r2SCAN+rVV10 predicts that a 5-layer stack of H-MoTe2 in AbA BcB AbA CaC AbA stacking (site order: bottom to top, uppercase = anion) (remark: not checked against measurements) has a conduction band edge at a fraction 0.60 of the path from Γ to K with respect to the vacuum level above the slab of -3.991 eV, a wavefunction weight on layer 1 from the bottom at the conduction band edge E<sub>c</sub> of 4 %, a wavefunction weight on layer 2 from the bottom at the conduction band edge E<sub>c</sub> of 11 %, a wavefunction weight on layer 3 from the bottom at the conduction band edge E<sub>c</sub> of 30 %, a wavefunction weight on layer 4 from the bottom at the conduction band edge E<sub>c</sub> of 42 % and a wavefunction weight on layer 5 from the bottom at the conduction band edge E<sub>c</sub> of 14 %.